Calculations on manganese on the germanium site in GeS2 (germanium disulfide) [I-42d, no. 122] (1 in 10) with r2SCAN yield an energy of substitution of 0.45 eV.
With r2SCAN, we obtain for tantalum on the molybdenum site in D019 MoIr3 (1 in 6) an energy of substitution of -1.49 eV.
Calculations on cobalt on the iron site (next to 4 Fe, 3 Ni and 5 Pt) in Fe5 Ni4 Pt4 [P-1, no. 2] (1 in 10) with r2SCAN yield an energy of substitution of 0.23 eV.
Calculations on In substituting for Cd (site 2 of 2) in MgCd2Hg4Te7 [P1] (1 in 4) with r2SCAN+SOC (remark: doubtful: it includes the strain energy of another functional's geometry) yield an energy of substitution of 0.73 eV.